Simulation summary

When FeHf (Pm-3m, no. 221) is calculated with r2SCAN meta-GGA, the shear modulus is 84.8 GPa, the Young's modulus is 216 GPa, the Poisson ratio is 0.27, the density is 12.7 g/cm³, the hydrostatic bulk modulus is 157 GPa and the universal anisotropy index is 0.20.
When Bi<sub>3</sub>Mg<sub>2</sub>O<sub>14</sub>Sb<sub>3</sub> (R-3m, no. 166) is calculated with r2SCAN meta-GGA, the electron density of states mass is 0.96 m_e, the effective density of conduction states at 300 K is 2.3e+19 per cm³, the distance to the next conduction band is 0.29 eV, the hole mass is 4.6 m_e, the hole density of states mass is 8.4 m_e and the effective density of valence states at 300 K is 6.1e+20 per cm³.
When B<sub>2</sub>CaInO<sub>6</sub> (R-3, no. 148) is calculated with r2SCAN meta-GGA, the elastic constant (C11) is 215 GPa, the elastic constant (C12) is 91.9 GPa, the elastic constant (C13) is 78.9 GPa, the elastic constant (C33) is 122 GPa, the elastic constant (C44) is 46.7 GPa and the elastic constant (C14) is 20.2 GPa.
When Y2NiSn4 (Amm2) is calculated with r2SCAN meta-GGA, the mean Bader basin volume (Y) is 17.4 Å³, the mean Bader basin volume (Ni) is 16.4 Å³ and the mean Bader basin volume (Sn) is 29.0 Å³.